DFT results

W2V2BiErO12 (P21, No. 4) / r²SCAN+U / B0 164 GPa
copper gallium aluminum selenide (CuGaAl4Se8) (P-42m, No. 111) / r²SCAN / lattice thermal conductivity along the a axis at room temperature from the Boltzmann transport equation with r2SCAN 7.03 W/(m·K) / κ_lat,b (300 K, BTE, r2SCAN) 7.03 W/(m·K) / lattice thermal conductivity along the c axis at room temperature (BTE, r2SCAN) 4.12 W/(m·K) / phonon mean free path at 50% cumulative lattice thermal conductivity at room temperature (BTE, r2SCAN) 105.7 nm / average lattice thermal conductivity κL at room temperature without isotope scattering (Boltzmann transport equation, r2SCAN) 6.20 W/(m·K) / proportion of heat-carrying phonon scattering due to four-phonon interactions in an r2SCAN BTE calculation at room temperature 9.9 %
orthorhombic GeS (Pnma) / HSE06 / theoretical band gap 0.34 eV; vs measured: band gap = 1.8 eV (300 K)
cesium thallium arsenide (Cs2TlAs7) (P212121, No. 19) / HSE06 / theoretical minimum direct energy gap 1.37 eV
hafnium copper beryllium germanide (Hf3CuBe2Ge3) (P-62m, No. 189) / r²SCAN / ρph(300 K) along the best-conducting direction (r2SCAN) 17.53 micro-ohm cm / ρ_max/ρ_min over crystal directions in r2SCAN 1.68 / ρph(77 K) from Ziman's formula with r2SCAN 3.30 micro-ohm cm / temperature coefficient of the phonon-limited resistivity at room temperature in r2SCAN 0.369 % per K / electron momentum relaxation time at room temperature (Drude model) 17.1 fs / unscreened plasma frequency ωp from the r²SCAN functional 3.75 eV
ordered Ge0.25Si0.75O2 (P3221, No. 154) / HSE06 / theoretical band gap 6.97 eV
ScZr4B4C3 (P-3m1) / r²SCAN / volume per atom 11.7 Å^3/atom
Fe3RuO6 (R3) / r²SCAN / maximum atomic magnetic moment μ_max 3.67 Bohr magnetons / magnetization 0.46 T / ferromagnetic stabilization energy relative to the lowest competing magnetic order -209 meV per magnetic atom
technetium gallium aluminum silicide (Tc2GaAlSi2) (C2, No. 5), (100) face / r²SCAN / E_surf 2.13 J/m^2
ordered MgSe0.5S0.5 (R-3m, No. 166) / r²SCAN+rVV10 / elastic shear modulus 53 GPa / modulus of elasticity 128 GPa
NaMgH3 (Pnma) / HSE06 / theoretical minimum direct energy gap 4.53 eV / theoretical density 1.52 g/cm3 / E_compound − E_competing phases -10 meV per atom
scandium indium tin selenide (ScInSnSe4) (R3m, No. 160) / vdW-DF3-opt2 / theoretical minimum direct energy gap 0.88 eV